Calculated properties

1. amorphous SiO$_{2}$ with 4.1 OH/nm², reaction [C2H3O2]* + Mo(C6H6)2 → [C2H3O2]Mo(C6H6)* + C6H6 at a full inhibitor layer of acetic acid (bound by AcOH + OH* → C2H3O2* + H2O; 3.4 per nm²), less one molecule per cell,, 1.45 nm² periodic slab model: HSE06-D3(BJ)//r2SCAN+rVV10 (remark: not checked against measurements; from a constrained structure, not a true saddle; one patch of a glass that a learned potential made; the slab has a lower form) transition-state energy relative to the adsorbed state 1.97 eV
2. bare Si(100), with buckled dimers (p(2×2)), etch step SF4(g) → F (on 1 Si) + SF3 (on 1 Si) (SF4 breaking its S-F bond), 1.18 nm² cell: r2SCAN+rVV10 (remark: not checked against measurements; no saddle was found; the barrier from the intact adsorbed state is unknown) barrier height above the first point on the reaction path 0.00 eV